HSE06 on r2SCAN geometries predicts that a Ga atom (bonded to 4 O; 2.75 Å from the defect) at an O vacancy (charge 0; the missing O was bonded to 2 Ga and 1 Zn; nearest metals Zn at 1.4 Å, Ga at 1.7 Å, Ga at 2.8 Å, Ga at 3.6 Å and In at 3.7 Å) in low-density a-InGaZnO$_4$ (ρ = 5.24 g/cm³) (remark: such values missed their lab check; a learned potential made the glass) has a C_Q(⁷¹Ga) of 17.5 MHz.